{"formula": "CoZn₃", "sg": "I4/mmm", "xc": "DFT (PBEsol)", "average volume per atom [Å3/atom]": 12}
{"formula": "Ga₅Al₂P₃Sb₄", "sg": "R3m", "case": "(0001) in-plane biaxial strain of +1%", "xc": "vdW-DF2", "average volume per atom [Å3/atom]": 28}
{"formula": "ordered Cd₀.₂Mg₀.₂Zn₀.₆O", "sg": "P1", "case": "uniaxial strain ε = -2.4% along [010]", "xc": "DFT (PBEsol)", "average volume per atom [Å3/atom]": 13}
{"formula": "SrScPt₂Ga₂", "sg": "P3̄m1", "xc": "rev-vdW-DF2", "average volume per atom [Å3/atom]": 21}